DFT results

| Compound | Space group | System | Method | Result |
|---|---|---|---|---|
| PbZnSeTe | R3m | fixed CdZnSeTe cell | DFT-LDA | minimum optical phonon frequency ω_min at the Γ point (imaginary modes negative) -28.30 cm-1 |
| YSc2In2N5 | R3m | - | PET-OMat-S (machine-learned potential) | minimum optical phonon frequency ω_min at the Γ point (imaginary modes negative) 75.82 cm-1 |
| Bi2Te2Se | - | two-dimensional crystal, biaxial strain ε∥ = +2.4% | GGA-PBEsol | minimum optical phonon frequency ω_min at the Γ point (imaginary modes negative) 34.79 cm-1 |
| Pd3P | I-4 | - | PET-OMat-S (machine-learned potential) | minimum optical phonon frequency ω_min at the Γ point (imaginary modes negative) 45.33 cm-1 |
| K2CdSiSe4 | I-4 | +1.5% uniaxial strain parallel to [110] | GGA-PBE | minimum optical phonon frequency ω_min at the Γ point (imaginary modes negative) 35.14 cm-1 |
| LaTiAl2O6 | P4/mmm | - | SevenNet-0 (machine-learned potential) | minimum optical phonon frequency ω_min at the Γ point (imaginary modes negative) -332.6 cm-1 |
| ZnSe | - | (001) plane strained biaxially by -3% | GGA-PBE | minimum optical phonon frequency ω_min at the Γ point (imaginary modes negative) 202.7 cm-1 |
| Sn3SeTe2 | P-3m1 | (0001) plane strained biaxially by -1.5% | GGA-PBEsol | minimum optical phonon frequency ω_min at the Γ point (imaginary modes negative) 33.81 cm-1 |
| ordered Hf0.5Ti0.5B | R-3m | - | GGA-PBE | minimum optical phonon frequency ω_min at the Γ point (imaginary modes negative) 209.0 cm-1 |
| α-Ta2C | P-3m1 | -2% biaxial strain in the (0001) plane | SevenNet-0 (machine-learned potential) | minimum optical phonon frequency ω_min at the Γ point (imaginary modes negative) 117.0 cm-1 |
| PtPd2NiSi4 | Pm | - | MACE-MPA-0 (machine-learned potential) | minimum optical phonon frequency ω_min at the Γ point (imaginary modes negative) 68.78 cm-1 |
| Al3As2Sb | Imm2 | +1.6% uniaxial strain parallel to [100] | PET-MAD-S 1.6+D3(BJ) (machine-learned potential) | minimum optical phonon frequency ω_min at the Γ point (imaginary modes negative) 77.64 cm-1 |
| M-YTaO4 | C2/c | - | PET-OMat-S (machine-learned potential) | minimum optical phonon frequency ω_min at the Γ point (imaginary modes negative) 109.8 cm-1 |
| Rb3VSe4 | I-42m | - | PET-OMat-S (machine-learned potential) | minimum optical phonon frequency ω_min at the Γ point (imaginary modes negative) -26.47 cm-1 |
| rock-salt ZrC | Fm-3m | +3% uniaxial strain parallel to [001] | GGA-PBE | minimum optical phonon frequency ω_min at the Γ point (imaginary modes negative) 334.3 cm-1 |
| trigonal Se | P3221 | (10-10) plane strained biaxially by -1.6% | PBEsol+D3(BJ) | minimum optical phonon frequency ω_min at the Γ point (imaginary modes negative) 130.1 cm-1 |
| ordered LiTa0.5Nb0.5O3 | Amm2 | - | GGA-PBEsol | minimum optical phonon frequency ω_min at the Γ point (imaginary modes negative) 60.68 cm-1; mean electronic dielectric constant ε∞ 3.359; directionally averaged long-wavelength refractive index 1.833 |
| half-Heusler PdMnSb | F-43m | - | PET-OMat-S (machine-learned potential) | minimum optical phonon frequency ω_min at the Γ point (imaginary modes negative) 155.3 cm-1 |
| Ba2ZrNbO6 | P4/mmm | - | MACE-MPA-0 (machine-learned potential) | minimum optical phonon frequency ω_min at the Γ point (imaginary modes negative) 72.60 cm-1 |
| CaMg2Bi2 | P-3m1 | -0.5% uniaxial strain parallel to [1-100] | r2SCAN meta-GGA | minimum optical phonon frequency ω_min at the Γ point (imaginary modes negative) 58.78 cm-1 |
| PbSnSeTe | R3m | - | PET-OMat-S (machine-learned potential) | minimum optical phonon frequency ω_min at the Γ point (imaginary modes negative) 30.02 cm-1 |
| ordered Sn0.25Si0.75O2 | C2 | - | SevenNet-l3i5 (machine-learned potential) | minimum optical phonon frequency ω_min at the Γ point (imaginary modes negative) 59.59 cm-1 |
| Si2N2O | Cmc21 | +2% uniaxial strain along [100] | GGA-PBE | minimum optical phonon frequency ω_min at the Γ point (imaginary modes negative) 183.8 cm-1 |
| GeI4 | P-43m | on the lattice of SnI4 | DFT-LDA | minimum optical phonon frequency ω_min at the Γ point (imaginary modes negative) 36.36 cm-1 |